1. oxygen on a monolayer of Pd on Ir(111) at -2% strain: the mean of r²SCAN and BEEF-vdW adsorption energy of oxygen at a coverage of 1/4 ML -0.949 eV, adsorption energy E_ads of the O added between 1/4 and 1/2 ML -0.152 eV, differential O adsorption energy from 1/2 to 1 ML 1.16 eV, Δφ(θ = 1/4 ML) 0.85 eV, ν(O–surface) at 1/4 ML coverage 467 cm⁻¹, energy change on swapping the surface and subsurface layers under oxygen -0.018 eV atom⁻¹
2. insertion of Al(CH3) into the Cl3Si–Cl bond: OrbMol (a learned potential, on PBE0 structures) complex binding energy 9.21 kJ mol⁻¹, energy of reaction -184.31 kJ mol⁻¹